Calculated properties

Task: estimate the HSE06+D3(BJ) result for Sn$_{3}$HfS$_{4}$Se$_{4}$ (space group P3m1).
Answer: theoretical electronic band gap 1.15 eV

Task: estimate the DFT (LDA) result for TaGaBa$_{2}$O$_{6}$ (space group Fm$\bar{3}$m).
Answer: theoretical smallest direct gap 3.994 eV